Calculated properties

the transition state of the gas-phase protolysis Ni(CH2CHCH2)2 + CH3C(O)OH → Ni(CH2CHCH2)(CH3C(O)O) + CH3CHCH2 (singlet path) was studied in ωB97X-D3(BJ), where its imaginary frequency magnitude equals 1200 cm-1, its r(Ni–H) for the extra bond linking the two reactants equals 1.89 angstrom, its order of the additional nickel-hydrogen bond between the two reacting species from Mayer analysis equals 0.16 and its Hirshfeld group charge Q of the atoms originating from the first reactant equals 0.21 e.
Within DFT (LDA), Mg and Hf co-doped wurtzite AlN (8.33% and 8.33% of cation sites, respectively) ((0001) film at +3% biaxial strain, one quasi-random Al40Mg4Hf4N48 cell, uniform polarization reversal through the layered hexagonal structure) (remark: not checked against measurements) is found to have a ΔEsw (switching barrier) of 102.3 meV per formula unit, a reaction energy of polarization switching, E_final − E_initial, without dopant rearrangement of 0.0 meV per formula unit and a spontaneous polarisation along c, taken as half the switched charge of 105.9 μC/cm².